{"compound": "the reaction HCOOH* → HCOO* + H* on Rh(111) precovered with 4.0 C per nm²", "system": "1.01 nm² cell", "method": "harmonic transition-state theory on r²SCAN+rVV10//rev-vdW-DF2", "remark": "the same calculation in rev-vdW-DF2 missed its lab check on clean surfaces' barriers; any barrier to entering the layer is left out; the slab's lower magnetic state isn't used", "log10 of the reaction probability per collision from the gas (300 °C, if the layer doesn't block it)": -0.3}
{"compound": "(CH3)2NNH2* → N(CH3)2* + NH2* on Ir(111) precovered with 9.7 F atoms/nm²", "system": "slab cell with a surface area of 1.03 nm²", "method": "harmonic transition-state theory on optB88-vdW//rev-vdW-DF2", "remark": "the same calculation in rev-vdW-DF2 missed its lab check on clean surfaces' barriers; the barrier may be too low, as DFT didn't follow the whole path; any barrier to entering the layer is left out", "log10 of the reaction probability per collision from the gas (300 °C, if the layer doesn't block it)": 0.0}
{"compound": "CH3CH2OH* → CH3CH2O* + H* on EtCp-precovered Ru(0001) (1.9 EtCp/nm²)", "system": "slab cell with a surface area of 1.59 nm²", "method": "harmonic transition-state theory on rev-vdW-DF2", "remark": "this method missed its lab check on clean surfaces' barriers; any barrier to entering the layer is left out", "log10 of the reaction probability per collision from the gas (300 °C, if the layer doesn't block it)": -1.8}
{"compound": "the reaction Al(CH3)3* → Al(CH3)2* + CH3* on Al-terminated θ-CuAl2(001) precovered with 21.9 Cu per nm²", "system": "1.46 nm² cell", "method": "harmonic transition-state theory on rev-vdW-DF2", "remark": "this method missed its lab check on clean surfaces' barriers; the layer has a lower arrangement that the search missed; the barrier may be too high, as the path starts above the reactants' lowest state; the surface itself rearranges; counts from the reactant's rearranged layer; the top may be too high, as its layer is in a higher form than the reactant's; the layer is metastable", "log10 of the reaction probability per collision from the gas (300 °C)": 0.0}
{"compound": "elementary step *N2H4 → 2 *NH2 on Mo(110) in the presence of 2.7 preadsorbed CH2CHCH2 species per nm²", "system": "slab cell with a surface area of 1.12 nm²", "method": "harmonic transition-state theory on optB88-vdW//rev-vdW-DF2", "remark": "the same calculation in rev-vdW-DF2 missed its lab check on clean surfaces' barriers; any barrier to entering the layer is left out", "log10 of the reaction probability per collision from the gas (300 °C, if the layer doesn't block it)": 0.0}
{"compound": "the reaction AlH(CH3)F* → AlHF* + CH3* on Al/Ir-terminated IrAl(110)", "method": "harmonic transition-state theory on r²SCAN+rVV10//rev-vdW-DF2", "remark": "the same calculation in rev-vdW-DF2 missed its lab check on barriers", "log10 of the reaction probability per collision from the gas (300 °C)": 0.0}
{"compound": "HCl_ad → Cl_ad + H_ad on MoSi2(112) (tetragonal, Si termination, preadsorbed F at 9.7 nm⁻²)", "system": "slab cell with a surface area of 1.24 nm²", "method": "harmonic transition-state theory on r²SCAN+rVV10//rev-vdW-DF2", "remark": "the same calculation in rev-vdW-DF2 missed its lab check on clean surfaces' barriers; the surface itself rearranges; may include a further rebuilding of the surface; any barrier to entering the layer is left out", "log10 of the reaction probability per collision from the gas (300 °C, if the layer doesn't block it)": -4.2}
{"compound": "dissociation of SiH3N(CH3)2* into N(CH3)2* and SiH3* on the Ni/Si-terminated NiSi(111) surface precovered with 2.6 Si atoms per nm²", "system": "slab cell with a surface area of 1.16 nm²", "method": "harmonic transition-state theory on RPBE//rev-vdW-DF2", "remark": "may be too fast, as any rise to the separated fragments isn't counted", "log10 of the reaction probability per collision from the gas (300 °C)": -10.3}